DFT results

clean (110) surface of molybdenum, surface Mo atom (bonded to 10 Mo, and to Br of the adsorbate; level with the adsorbate-free surface's top heavy atom; one of 4 alike) beside intact adsorbed HfBr4, at a coverage of 0.89/nm² by r²SCAN ΔSCF on r²SCAN+rVV10 geometries (remark: its lab check passed, but had no case like this; partly dissociated, with a bond stretched by over 18%) -> core-level Mo 3d5/2 binding energy (from the Fermi level, calibrated to one measured line) 227.68 eV, core-level Mo 3d5/2 binding-energy shift (relative to the substrate's own line) -0.22 eV, initial-state part of the Mo 3d5/2 shift (relative to the substrate's own line) -0.06 eV, final-state (screening) part of the Mo 3d5/2 shift (relative to the substrate's own line) -0.16 eV